interstitial O at the Σ5 (210)[001] symmetric tilt grain boundary in diamond-cubic Si, charge 0, one solute atom per 0.99 nm² | r²SCAN + an RPA correction (remark: not checked against measurements; the RPA isn't converged) | minimum segregation energy over all sites, relative to an interstitial site in bulk Si (negative if bound) -0.83 eV